We ran the RPA on formation and cohesion (on PBEsol's orbitals) on ScAuSi (space group P-6m2) and found that its RPA atomization energy per atom is 4.47 eV/atom and its RPA energy of formation ΔE_f is -0.74 eV/atom.
We ran DFT-r2SCAN on Sr2CoGaO5 (space group Cc) and found that its average volume per atom is 13 Å³/atom.
We ran DFT-r2SCAN on Zr5MnTl3 (space group P63/mcm) and found that its heat of formation is -0.1 eV/atom.
We ran r2SCAN+rVV10 on NaYCu2O4 (space group P4/mmm) and found that its crystallographic density D_x is 5.56 g/cm3 and its E_coh per atom is 5.08 eV/atom.
When Ag2BiTaO6 (space group R-3) is calculated with DFT-r2SCAN, the theoretical energy band gap is 0.6 eV.
We ran DFT-r2SCAN on CuU3N6 (space group P21/m) and found that its crystallographic density D_x is 11.41 g/cm3, its energy relative to competing phases is 179 meV atom⁻¹ and its E_coh per atom is 6.13 eV/atom.
When RuOsAl2 (space group Fm-3m) is calculated with DFT-r2SCAN, the average volume per atom is 13 Å³/atom.
We ran r2SCAN+U on GdCuW2O8 (space group P2/c) and found that its crystallographic density D_x is 8.01 g/cm3 and its energy relative to competing phases is 22 meV atom⁻¹.